Simulation summary

## hexagonal molybdenum ditelluride, substitutional Cu impurity at the Mo site (Cu<sub>Mo</sub>), substitution level 1/8
DFT-LDA results
remark: doubtful
net spin magnetic moment per cell: 0.000 μ_B
largest local magnetic moment (spin contribution): 0.000 μ_B

## LiAg<sub>2</sub>BiCl<sub>6</sub> (space group R3, no. 146), neutral Ag vacancy (V<sub>Ag</sub>) (site 2 of 2), calculated in a cell of 30 atoms
DFT (PBEsol) results
remark: doubtful
net spin magnetic moment per cell: 0.332 μ_B
largest local magnetic moment (spin contribution): 0.048 μ_B

## tungsten trioxide (WO<sub>3</sub>) (space group P-42<sub>1</sub>m, no. 113), substitutional Pd impurity at the W site (Pd<sub>W</sub>), substitution level 1/8
optB88-vdW results
remark: doubtful: the moment doesn't fit the electron count, so bands are partly filled on this k-mesh
net spin magnetic moment per cell: 1.816 μ_B
largest local magnetic moment (spin contribution): 0.642 μ_B

## cassiterite (tin dioxide), substitutional Ag impurity at the Sn site (Ag<sub>Sn</sub>), substitution level 1/8
DFT (r2SCAN) results
remark: doubtful
net spin magnetic moment per cell: 0.500 μ_B
largest local magnetic moment (spin contribution): 0.177 μ_B

## ScGaAlN<sub>3</sub> (space group P6<sub>3</sub>mc, no. 186), neutral Al vacancy (V<sub>Al</sub>), calculated in a cell of 36 atoms
mTASK results
net spin magnetic moment per cell: 3 μ_B
largest local magnetic moment (spin contribution): 0.666 μ_B

## K<sub>4</sub>Cu<sub>2</sub>AsSb (space group Amm2, no. 38), neutral K vacancy (V<sub>K</sub>) (site 2 of 2), calculated in a cell of 32 atoms
r²SCAN+D3(BJ)-ATM results
remark: doubtful: the moment doesn't fit the electron count, so bands are partly filled on this k-mesh
net spin magnetic moment per cell: 0.506 μ_B
largest local magnetic moment (spin contribution): 0.034 μ_B

## half-Heusler TiPtGe (space group F-43m), La substituting for Ti, 1 in 8
DFT-LDA results
remark: doubtful
net spin magnetic moment per cell: 0.006 μ_B
largest local magnetic moment (spin contribution): 0.000 μ_B

## LaPbO<sub>2</sub>Cl (space group P2<sub>1</sub>/m, no. 11), substitutional Ba impurity at the La site (Ba<sub>La</sub>), substitution level 1/6
DFT (PBEsol) results
remark: doubtful: the moment doesn't fit the electron count, so bands are partly filled on this k-mesh
net spin magnetic moment per cell: 0.896 μ_B
largest local magnetic moment (spin contribution): 0.176 μ_B